Calculated properties

DFT-r2SCAN gives Ag2BeSnS4 (I-4) a rms displacement along one axis at 298 K (Ag) of 0.165 Å, a rms displacement along one axis at 298 K (Be) of 0.113 Å, a rms displacement along one axis at 298 K (Sn) of 0.101 Å and a rms displacement along one axis at 298 K (S) of 0.112 Å.
r²SCAN+U gives MgFe₂PdO₆ (magnesium iron palladium oxide) (R3) a rms displacement along one axis at 298 K (Mg) of 0.069 Å, a rms displacement along one axis at 298 K (Fe) of 0.063 Å, a rms displacement along one axis at 298 K (Pd) of 0.050 Å and a rms displacement along one axis at 298 K (O) of 0.070 Å.
DFT-r2SCAN predicts that ordered Ge₀.₅Si₀.₅O₂ (P3₁21) has a rms displacement along one axis at 298 K (Ge) of 0.078 Å, a rms displacement along one axis at 298 K (Si) of 0.079 Å and a rms displacement along one axis at 298 K (O) of 0.106 Å.
r²SCAN+U gives trivanadium pentoxide (P1̄) a rms displacement along one axis at 298 K (V) of 0.059 Å and a rms displacement along one axis at 298 K (O) of 0.071 Å.
r²SCAN+U predicts that Bi2NiZrO6 (P21/c) has a rms displacement along one axis at 298 K (Bi) of 0.090 Å, a rms displacement along one axis at 298 K (Ni) of 0.071 Å, a rms displacement along one axis at 298 K (Zr) of 0.074 Å and a rms displacement along one axis at 298 K (O) of 0.094 Å.
DFT-r2SCAN predicts that MgZrPt2Sb2 (I-42d) has a rms displacement along one axis at 298 K (Mg) of 0.092 Å, a rms displacement along one axis at 298 K (Zr) of 0.064 Å, a rms displacement along one axis at 298 K (Pt) of 0.072 Å and a rms displacement along one axis at 298 K (Sb) of 0.069 Å.
DFT-r2SCAN gives platinum diphosphide (Pnnm) a rms displacement along one axis at 298 K (Pt) of 0.049 Å and a rms displacement along one axis at 298 K (P) of 0.057 Å.
r²SCAN+rVV10 gives ordered AlSb₀.₂₅As₀.₇₅ (P4̄3m) a rms displacement along one axis at 298 K (Al) of 0.093 Å, a rms displacement along one axis at 298 K (Sb) of 0.087 Å and a rms displacement along one axis at 298 K (As) of 0.087 Å.
DFT-r2SCAN gives Fe₃GaGe₂ (iron gallium germanide) (P6/mmm) a rms displacement along one axis at 298 K (Fe) of 0.063 Å, a rms displacement along one axis at 298 K (Ga) of 0.081 Å and a rms displacement along one axis at 298 K (Ge) of 0.077 Å.
DFT-r2SCAN predicts that HfCuSi₂ (hafnium copper silicide) (P4/nmm) has a rms displacement along one axis at 298 K (Hf) of 0.058 Å, a rms displacement along one axis at 298 K (Cu) of 0.074 Å and a rms displacement along one axis at 298 K (Si) of 0.071 Å.
r²SCAN+U gives ZnMnF₆ (zinc manganese fluoride) (P3̄1c) a rms displacement along one axis at 298 K (Zn) of 0.086 Å, a rms displacement along one axis at 298 K (Mn) of 0.074 Å and a rms displacement along one axis at 298 K (F) of 0.103 Å.
r²SCAN+U predicts that barium nickel fluoride (Cmc2₁) has a rms displacement along one axis at 298 K (Ba) of 0.112 Å, a rms displacement along one axis at 298 K (Ni) of 0.083 Å and a rms displacement along one axis at 298 K (F) of 0.120 Å.
DFT-r2SCAN gives Ba₅Nb₃O₃F₂₀ (P6₃/m) a rms displacement along one axis at 298 K (Ba) of 0.105 Å, a rms displacement along one axis at 298 K (Nb) of 0.088 Å, a rms displacement along one axis at 298 K (O) of 0.123 Å and a rms displacement along one axis at 298 K (F) of 0.131 Å.
r²SCAN+rVV10 gives Tb₇CoI₁₂ (terbium cobalt iodide) (R3̄) a rms displacement along one axis at 298 K (Tb) of 0.109 Å, a rms displacement along one axis at 298 K (Co) of 0.092 Å and a rms displacement along one axis at 298 K (I) of 0.136 Å.
DFT-r2SCAN gives Al (Fm-3m) a rms displacement along one axis at 298 K (Al) of 0.090 Å.
DFT-r2SCAN predicts that A15 Zr₃Au has a rms displacement along one axis at 298 K (Zr) of 0.078 Å and a rms displacement along one axis at 298 K (Au) of 0.077 Å.
r²SCAN+U gives MgNiSi2O6 (C2/c) a rms displacement along one axis at 298 K (Mg) of 0.077 Å, a rms displacement along one axis at 298 K (Ni) of 0.063 Å, a rms displacement along one axis at 298 K (Si) of 0.058 Å and a rms displacement along one axis at 298 K (O) of 0.071 Å.
r²SCAN+rVV10 predicts that Au3NbTe4 (P-43m) has a rms displacement along one axis at 298 K (Au) of 0.140 Å, a rms displacement along one axis at 298 K (Nb) of 0.093 Å and a rms displacement along one axis at 298 K (Te) of 0.118 Å.
DFT-r2SCAN gives BaMnAsF (P4/nmm) a rms displacement along one axis at 298 K (Ba) of 0.094 Å, a rms displacement along one axis at 298 K (Mn) of 0.094 Å, a rms displacement along one axis at 298 K (As) of 0.090 Å and a rms displacement along one axis at 298 K (F) of 0.109 Å.
DFT-r2SCAN predicts that Mg₂GaSbN₄ (Pmn2₁) has a rms displacement along one axis at 298 K (Mg) of 0.072 Å, a rms displacement along one axis at 298 K (Ga) of 0.063 Å, a rms displacement along one axis at 298 K (Sb) of 0.058 Å and a rms displacement along one axis at 298 K (N) of 0.070 Å.
DFT-r2SCAN gives DyCo₂Si₂ (dysprosium cobalt silicide) (I4/mmm) a rms displacement along one axis at 298 K (Dy) of 0.065 Å, a rms displacement along one axis at 298 K (Co) of 0.059 Å and a rms displacement along one axis at 298 K (Si) of 0.063 Å.
r²SCAN+rVV10 gives AgBi₅Se₈ (silver bismuth selenide) (F4̄3m) a rms displacement along one axis at 298 K (Ag) of 0.173 Å, a rms displacement along one axis at 298 K (Bi) of 0.156 Å and a rms displacement along one axis at 298 K (Se) of 0.159 Å.
r²SCAN+rVV10 gives Cs₂Ge₂S₅ (C2/c) a rms displacement along one axis at 298 K (Cs) of 0.177 Å, a rms displacement along one axis at 298 K (Ge) of 0.141 Å and a rms displacement along one axis at 298 K (S) of 0.163 Å.
DFT-r2SCAN predicts that the Li-Pd-Ga compound Li₂PdGa (F4̄3m) has a rms displacement along one axis at 298 K (Li) of 0.127 Å, a rms displacement along one axis at 298 K (Pd) of 0.100 Å and a rms displacement along one axis at 298 K (Ga) of 0.100 Å.
DFT-r2SCAN gives TaRuAs (tantalum ruthenium arsenide) (F4̄3m) a rms displacement along one axis at 298 K (Ta) of 0.056 Å, a rms displacement along one axis at 298 K (Ru) of 0.057 Å and a rms displacement along one axis at 298 K (As) of 0.064 Å.
DFT-r2SCAN predicts that Zr3O (P6322) has a rms displacement along one axis at 298 K (Zr) of 0.068 Å and a rms displacement along one axis at 298 K (O) of 0.072 Å.
DFT-r2SCAN predicts that Li3AmSb2 (P-3m1) has a rms displacement along one axis at 298 K (Li) of 0.148 Å, a rms displacement along one axis at 298 K (Am) of 0.093 Å and a rms displacement along one axis at 298 K (Sb) of 0.099 Å.
r²SCAN+rVV10 gives tin thiohypodiphosphate (Pc) a rms displacement along one axis at 298 K (Sn) of 0.151 Å, a rms displacement along one axis at 298 K (P) of 0.109 Å and a rms displacement along one axis at 298 K (S) of 0.129 Å.
DFT-r2SCAN predicts that Y3O3S (R-3) has a rms displacement along one axis at 298 K (Y) of 0.066 Å, a rms displacement along one axis at 298 K (O) of 0.076 Å and a rms displacement along one axis at 298 K (S) of 0.075 Å.
DFT-r2SCAN predicts that Li₂SnS₃ (lithium tin sulfide) (C2/c) has a rms displacement along one axis at 298 K (Li) of 0.173 Å, a rms displacement along one axis at 298 K (Sn) of 0.087 Å and a rms displacement along one axis at 298 K (S) of 0.098 Å.
r²SCAN+rVV10 gives In2SnSe (I-42d) a rms displacement along one axis at 298 K (In) of 0.141 Å, a rms displacement along one axis at 298 K (Sn) of 0.136 Å and a rms displacement along one axis at 298 K (Se) of 0.123 Å.
DFT-r2SCAN predicts that β-Zr₂N₂S has a rms displacement along one axis at 298 K (Zr) of 0.057 Å, a rms displacement along one axis at 298 K (N) of 0.066 Å and a rms displacement along one axis at 298 K (S) of 0.070 Å.